Simulation summary

Q: What does B3LYP-D4/C-PCM with no outer waters give for [Al(H2O)6]³⁺ in aqueous solution (oct., spin mult. 1)?
A: The Al–O(water) bond distance is 1.902 Å.